crystal; method; largest squared coupling factor for thickness-extensional (TE) vibration of a plate [%]; maximum longitudinal piezoelectric strain coefficient d [pC/N]; highest longitudinal piezoelectric stress constant [C/m2]; highest longitudinal piezoelectric g coefficient [mV m/N]; hydrostatic piezoelectric charge coefficient [pC/N]; highest shear piezoelectric constant d of any crystal cut [pC/N]
zinc blende silver(I) iodide; r²SCAN; 2.3; 15.2; 0.23; 239.4; 0.0; 26.3